Relaxed structures from a DFT study of the reaction O-H* + O-Co(C5H5)* → (O)2Co* + CpH (later ligand exchange; following O-H* + CoCp2 → O-Co(C5H5)* + CpH; the grafted Co is bonded to one O and two OH of the surface) on hydroxylated α-Al2O3(0001), with 15.3 bridging OH per nm²

They can include metastable forms and reference structures, such as a clean host or a free molecule. Learned potentials proposed many of the starting structures, and made any amorphous part.

A slab (Al49CoH19O84, net moment 1 μB), relaxed in r2SCAN+rVV10 with the first 35 atoms held:
153
Lattice="12.5758 0 0 -6.2879 10.891 0 0 0 25" pbc="T T F"
Al 0.001 0 6
Al 8.085 1.556 6
Al 3.594 3.112 6
Al -0.897 4.668 6
Al 7.187 6.224 6
Al 2.696 7.78 6
Al -1.796 9.335 6
O 11.002 0.59 6.137
O 1.299 1.069 6.137
O 3.871 1.453 6.137
O 6.511 2.146 6.137
O 9.383 2.625 6.137
O -0.621 3.009 6.137
O 2.019 3.702 6.137
O 4.892 4.181 6.137
O 7.464 4.565 6.137
O -2.472 5.258 6.137
O 0.401 5.737 6.137
O 2.972 6.121 6.137
O 5.612 6.814 6.137
O -4.091 7.293 6.137
O -1.519 7.677 6.137
O 1.121 8.369 6.137
O 3.994 8.848 6.137
O 6.565 9.233 6.137
O -3.37 9.925 6.137
O -0.498 10.404 6.137
O 2.074 10.788 6.137
Al 5.39 1.038 7.002
Al 0.899 2.594 7.002
Al 8.984 4.149 7.002
Al 4.492 5.705 7.002
Al 0.001 7.261 7.002
Al -4.49 8.817 7.002
Al 3.594 10.373 7.002
Al 2.696 0.518 7.28
Al 10.78 2.077 7.279
Al 6.29 3.632 7.281
Al 1.794 5.189 7.283
Al -2.695 6.741 7.276
Al 5.391 8.298 7.284
Al 0.901 9.855 7.282
O 4.284 0.064 8.29
O 6.79 0.557 8.283
O 9.603 0.933 8.277
O -0.215 1.619 8.284
O 2.301 2.111 8.275
O 5.109 2.486 8.279
O 7.869 3.173 8.279
O 10.386 3.665 8.274
O 0.612 4.037 8.272
O 3.367 4.736 8.297
O 5.883 5.224 8.273
O 8.693 5.598 8.269
O -1.122 6.299 8.258
O 1.408 6.799 8.278
O 4.198 7.151 8.296
O 6.969 7.846 8.273
O -3.091 8.34 8.275
O -0.276 8.719 8.29
O 2.477 9.402 8.295
O 4.994 9.896 8.279
O -4.77 10.269 8.274
Al 3.6 3.099 9.147
Al 7.184 6.219 9.143
Al 8.093 1.555 9.15
Al -0.903 4.679 9.15
Al 2.694 7.787 9.183
Al -1.798 9.331 9.156
Al -6.278 10.887 9.152
Al 5.396 1.028 9.619
Al 0.881 2.579 9.602
Al 8.977 4.147 9.61
Al 4.481 5.711 9.618
Al -0.005 7.277 9.6
Al -4.483 8.818 9.604
Al 3.607 10.381 9.612
O 7.447 4.78 10.45
O -2.295 5.137 10.434
O 0.211 5.646 10.367
O 5.8 6.704 10.449
O 8.29 7.183 10.444
O 6.58 9.465 10.448
O 8.371 0.135 10.452
O 11.198 0.488 10.474
O 1.125 0.96 10.462
O 3.877 1.674 10.471
O 6.696 2.03 10.47
O 9.205 2.524 10.473
O -0.593 3.246 10.499
O 2.189 3.559 10.465
O 4.695 4.073 10.462
O 2.936 6.353 10.527
O -1.521 7.91 10.458
O 1.306 8.238 10.538
O 3.824 8.745 10.465
O -3.173 9.814 10.462
O -0.662 10.284 10.501
Al 1.757 5.115 11.29
Al 2.713 0.513 11.393
Al 10.801 2.088 11.407
Al 6.286 3.625 11.383
Al -2.725 6.73 11.365
Al 5.442 8.32 11.375
Al 0.94 9.866 11.373
Al 0 0.032 11.726
Al 8.069 1.585 11.723
Al 3.574 3.138 11.73
Al 7.143 6.238 11.715
Al -1.812 9.321 11.73
Al -0.941 4.727 11.755
Al 2.766 7.845 11.807
H 3.968 5.266 12.538
O 8.655 5.728 12.541
O 4.34 7.34 12.525
O 6.935 0.427 12.611
O 9.609 1.11 12.577
O -0.394 1.545 12.64
O 2.421 2.027 12.593
O 5.105 2.654 12.571
O 7.651 3.096 12.628
O -2.003 3.535 12.635
O 3.175 4.702 12.575
O 6.011 5.106 12.592
O -1.489 6.226 12.579
O 6.806 7.777 12.607
O -2.989 8.244 12.6
H 7.603 8.335 12.633
O 2.321 9.419 12.581
O 5.168 9.796 12.595
H 3.042 10.071 12.599
O -4.743 10.45 12.553
O -2.193 10.858 12.63
H 4.837 0.594 12.653
H 0.391 2.114 12.687
H 8.386 3.734 12.654
O 0.601 4.847 12.672
O -0.257 8.764 12.684
Co 0.167 6.734 12.979
O 1.951 7.004 13.238
H 7.364 0.152 13.426
H 6.391 4.842 13.433
H 8.919 5.934 13.436
H 2.321 6.127 13.441
H -2.579 7.876 13.388
H 5.523 9.505 13.437
H 9.767 1.392 13.477
H 2.717 1.798 13.477
H 5.286 2.896 13.479
H -1.576 3.304 13.464
H 4.503 7.476 13.457
H -0.155 9.215 13.528
H -4.543 10.595 13.476

A slab (Al49CoH19O84, net moment 3 μB), relaxed in r2SCAN+rVV10 with the first 35 atoms held:
153
Lattice="12.5758 0 0 -6.2879 10.891 0 0 0 25" pbc="T T F"
Al 0.001 0 6
Al 8.085 1.556 6
Al 3.594 3.112 6
Al -0.897 4.668 6
Al 7.187 6.224 6
Al 2.696 7.78 6
Al -1.796 9.335 6
O 11.002 0.59 6.137
O 1.299 1.069 6.137
O 3.871 1.453 6.137
O 6.511 2.146 6.137
O 9.383 2.625 6.137
O -0.621 3.009 6.137
O 2.019 3.702 6.137
O 4.892 4.181 6.137
O 7.464 4.565 6.137
O -2.472 5.258 6.137
O 0.401 5.737 6.137
O 2.972 6.121 6.137
O 5.612 6.814 6.137
O -4.091 7.293 6.137
O -1.519 7.677 6.137
O 1.121 8.369 6.137
O 3.994 8.848 6.137
O 6.565 9.233 6.137
O -3.37 9.925 6.137
O -0.498 10.404 6.137
O 2.074 10.788 6.137
Al 5.39 1.038 7.002
Al 0.899 2.594 7.002
Al 8.984 4.149 7.002
Al 4.492 5.705 7.002
Al 0.001 7.261 7.002
Al -4.49 8.817 7.002
Al 3.594 10.373 7.002
Al 2.693 0.519 7.28
Al 10.781 2.075 7.285
Al 6.29 3.63 7.279
Al 1.795 5.189 7.283
Al -2.692 6.741 7.28
Al 5.389 8.3 7.28
Al 0.901 9.854 7.28
O 4.272 0.067 8.282
O 6.787 0.56 8.278
O 9.597 0.936 8.279
O -0.214 1.621 8.283
O 2.296 2.114 8.281
O 5.102 2.487 8.279
O 7.869 3.177 8.282
O 10.384 3.67 8.283
O 0.616 4.043 8.284
O 3.374 4.734 8.28
O 5.891 5.224 8.275
O 8.699 5.599 8.278
O -1.114 6.291 8.277
O 1.402 6.788 8.274
O 4.21 7.156 8.279
O 6.973 7.842 8.281
O -3.093 8.337 8.277
O -0.282 8.716 8.275
O 2.481 9.404 8.281
O 4.994 9.893 8.275
O -4.776 10.269 8.283
Al 3.587 3.112 9.14
Al 7.188 6.215 9.142
Al -1.791 9.331 9.144
Al 12.57 -0.001 9.157
Al 8.088 1.555 9.153
Al -0.895 4.671 9.167
Al 2.698 7.782 9.158
Al 5.386 1.037 9.606
Al 0.889 2.601 9.619
Al 8.994 4.144 9.611
Al 4.482 5.716 9.607
Al 0.01 7.267 9.609
Al -4.499 8.811 9.606
Al 3.591 10.375 9.615
O 4.711 4.075 10.443
O 0.22 5.643 10.449
O 8.359 0.129 10.466
O 11.182 0.476 10.464
O 1.115 0.971 10.482
O 3.861 1.679 10.473
O 6.688 2.036 10.461
O 9.189 2.527 10.483
O -0.617 3.224 10.483
O 2.205 3.586 10.49
O 7.469 4.78 10.469
O -2.284 5.148 10.465
O 2.973 6.354 10.463
O 5.806 6.696 10.459
O 8.308 7.178 10.47
O -1.516 7.91 10.453
O 1.31 8.272 10.462
O 3.814 8.744 10.466
O 6.566 9.451 10.465
O -3.186 9.804 10.458
O -0.691 10.304 10.466
Al 2.696 0.495 11.342
Al 10.776 2.07 11.441
Al 6.273 3.622 11.365
Al 1.797 5.22 11.437
Al -2.668 6.739 11.355
Al 5.399 8.282 11.39
Al 0.9 9.858 11.387
Al 12.527 0.009 11.737
Al 8.053 1.585 11.725
Al 3.595 3.175 11.697
Al 7.175 6.229 11.707
Al 2.687 7.819 11.735
Al -1.821 9.351 11.718
Al -0.842 4.702 11.751
O -4.754 10.459 12.546
O 4.059 0 12.614
O 6.915 0.454 12.6
H 4.839 0.584 12.619
O 9.557 1.13 12.605
O 5.097 2.649 12.556
O 7.591 3.089 12.644
O 0.67 4.388 12.64
O 3.214 4.68 12.608
O 6.028 5.114 12.58
H 3.956 5.307 12.629
O 8.717 5.706 12.602
O -1.336 6.235 12.599
O 1.539 6.729 12.587
O 4.228 7.311 12.561
O 6.792 7.738 12.629
O -2.951 8.213 12.608
H 7.543 8.354 12.637
O -0.286 8.893 12.568
O 2.274 9.346 12.625
O 5.139 9.732 12.6
O -0.51 1.441 12.672
O 2.512 2.028 12.706
O -1.94 3.562 12.654
H 8.208 3.827 12.687
H -0.567 6.828 12.651
H 3.012 9.977 12.658
H 9.85 4.093 12.814
Co 0.703 2.668 13.134
H 7.315 0.181 13.43
H 3.037 1.647 13.421
H -2.514 7.912 13.409
H 9.794 1.467 13.471
H 5.293 2.917 13.453
H 6.333 4.867 13.454
H 8.835 6.105 13.467
H 1.732 6.363 13.451
H 4.386 7.548 13.474
H -0.102 9.127 13.477
H 5.483 9.492 13.462
H -4.541 10.569 13.471
